First-principles data

Crystal  Symmetry  Case  Theory  Remark  Ionization energy [eV]  observed
YI3  -  sheet  DFT-LDA  -  6.80  -
In₂Ga₂AlAs₅  No. 119  (100) facet, 6.2 Å film  HSE  -  5.32  -
Li₂PtBr₆  No. 162  freestanding sheet, 1 layer  HSE12s  -  8.06  -
SrTlO₂Br  No. 11  (010) facet, 4.4 Å film  HSE03  -  6.57  -
K₂S₂O₅  No. 11  (010) facet, 6.1 Å film  DFT-LDA  -  5.58  -
Ba₂GeO₂S₂  No. 11  (010) facet, 9.2 Å film  N12  -  5.48  -
RhPoBr  -  V_Rh× in a sheet, 36-atom cell  r²SCAN  doubtful  5.23  -
BiAlO₃  No. 54  (001) facet, 14.7 Å film  r2SCAN+D4  -  5.87  -
Bi₂SSeI₂  -  Te_I (site 2 of 2) in a sheet, 1 in 12  HISS  doubtful  6.83  -
WMoSSe3  P21/m  sheet, 2 layers  rVV10  -  4.99  -
BaPtTeO₆  No. 149  (11-20) facet, 7.9 Å film  r²SCAN  doubtful: the cells may differ in a second way, such as a distortion that only some of them made, so their differences needn't come from the stated change  5.76  -
BaCF  No. 12  (010) facet, 6.5 Å film  r2SCAN+rVV10  -  4.04  -
La₂CoAlO₆  No. 148  (11-20) facet, 8.0 Å film  BLYP  -  4.64  -
Al₂Si₂O₇  -  (010) slab, about 12 Å thick (on the ordered crystal's own axes), with Sc for the outermost Al  r²SCAN  -  5.77  -
CuIrS2  P2/m  (100) surface, 17.7 Å film  HSE  -  4.22  -
SbBO₃  -  P_Sb in a sheet, 1 in 6  HISS  doubtful  7.18  -
HfZr2S6  R-3  sheet, 1 layer  rVV10  -  6.58  -
BaAl2S4  -  (100) film, about 8 Å thick (on the ordered crystal's own axes), with Se for the outermost S  optB88-vdW  -  6.26  -
CaSn₂S₃  No. 139  (110) facet, 11.4 Å film  HSE  -  4.64  -
BaCaFeN₂  No. 12  (010) facet, 4.9 Å film  r²SCAN  not the ground state  2.60  -
IrF₃ (iridium(III) fluoride)  No. 167  (11-20) facet, 7.4 Å film  r²SCAN  -  7.16  -
ZnTe (zinc telluride)  No. 181  (11-20) facet, 11.4 Å film  mBEEF  -  5.22  ZnTe (cubic): ionisation energy 5.76 eV (298 K, photoelectric threshold)
lapieite (CuNiSbS₃)  -  (010) facet, 11.1 Å film  r²SCAN  -  5.29  -
GdNbO4  I41/a  (101) surface, 9.4 Å film  HISS  -  6.93  -
CsKNaP  P-3m1  (10-10) surface, 9.0 Å film  HLE16  -  1.88  -
half-Heusler ScNiSb  -  (110) facet, 8.5 Å film  HSE  -  3.94  -
ReSeTe  -  sheet  r2SCAN+D3(BJ)  -  5.04  -
PbSbO₂I  No. 63  (100) facet, 11.5 Å film  HISS  -  7.08  -
Li₂ZrO₃ (lithium zirconium oxide)  No. 65  (010) facet, 14.2 Å film  HSE  -  6.95  -
CdZn₂SSe₂  No. 119  (100) facet, 10.0 Å film  DFT-LDA  -  5.75  -
In₃GaSe₃S  No. 26  freestanding sheet, 2 layers  rVV10  -  5.81  -
AcOCl  P4/nmm  (100) surface, 10.5 Å film  HSE  -  6.00  -